| crystal | space group | system | method | remark | result |
|---|---|---|---|---|---|
| MgMnBi$_2$S$_4$Cl$_2$ | C2/m, monoclinic | - | HSE06 | not the ground state | lattice constant a 12.61 Å; lattice constant b 3.860 Å; lattice constant c 9.514 Å |
| Al$_4$B$_2$As$_3$Sb$_3$ | Cm, monoclinic | selenium replacing arsenic (next to 1 B), doped with 16.7% selenium | r2SCAN | - | lattice constant a 17.26 Å; lattice constant b 3.994 Å; lattice constant c 8.037 Å; mean distance from the doped site to its nearest neighbour 2.266 Å; change in volume per atom 0.339 % |
| InBiTe$_2$ | R3m, rhombohedral | thallium replacing indium, site fraction 1/7 | r2SCAN | - | lattice constant a 4.464 Å; mean distance from the doped site to its 6 nearest neighbours 3.478 Å; change in volume per atom 0.367 % |
| Ba3W2O9 | R-3c | Sb substituting for W, 1 in 4 | r2SCAN | - | lattice constant a 10.21 Å; lattice constant c 14.02 Å; mean distance from the doped site to its 3 nearest neighbours 1.929 Å; change in volume per atom 1.089 % |
| In$_6$PAs$_5$ | R3, rhombohedral | germanium replacing arsenic (site 2 of 3), site fraction 1/20 | r2SCAN | - | lattice constant a 7.420 Å; lattice constant c 21.14 Å; mean distance from the doped site to its 4 nearest neighbours 2.598 Å; change in volume per atom 0.051 % |
| Zn$_3$Se$_2$Te | Cc, monoclinic | - | r2SCAN | - | lattice constant a 7.121 Å; lattice constant b 12.34 Å; lattice constant c 7.119 Å; β of the conventional cell 109.4 ° |
| Fe11Si5 | Pm-3m | As substituting for Fe (next to 8 Fe), 1 in 22 | PBEsol | - | lattice constant a 5.514 Å; mean distance from the doped site to its 8 nearest neighbours 2.359 Å; change in volume per atom 0.660 % |
| SrIrZnO$_5$ | C2/c, monoclinic | gallium replacing zinc, site fraction 1/4 | r2SCAN | - | lattice constant a 6.712 Å; lattice constant b 9.327 Å; lattice constant c 7.293 Å; mean distance from the doped site to its 4 nearest neighbours 1.848 Å; change in volume per atom -0.308 % |
| Ca$_8$Sb$_5$Te | I$\bar{4}$, tetragonal | arsenic replacing antimony (site 1 of 2), site fraction 1/10 | r2SCAN | - | lattice constant a 9.413 Å; lattice constant c 9.473 Å; mean distance from the doped site to its 8 nearest neighbours 3.172 Å; change in volume per atom -1.366 % |
| MgSc$_2$Zr | P4/mmm, tetragonal | titanium replacing zirconium, site fraction 1/8 | r2SCAN | - | lattice constant a 3.269 Å; lattice constant c 8.833 Å; mean distance from the doped site to its 12 nearest neighbours 3.169 Å; change in volume per atom -0.909 % |
| NbW$_2$Ge$_2$Si$_4$ | Fmm2, orthorhombic | manganese replacing niobium, site fraction 1/4 | r2SCAN | - | lattice constant a 4.595 Å; lattice constant b 4.596 Å; lattice constant c 24.02 Å; mean distance from the doped site to its 10 nearest neighbours 2.635 Å; change in volume per atom -1.633 % |
| Au$_4$InSnSb$_2$ | I4/mmm, tetragonal | palladium replacing gold (next to 2 In, 2 Sb and 2 Sn), site fraction 1/16 | r2SCAN | - | lattice constant a 5.665 Å; lattice constant c 11.43 Å; mean distance from the doped site to its 6 nearest neighbours 2.764 Å; change in volume per atom -0.724 % |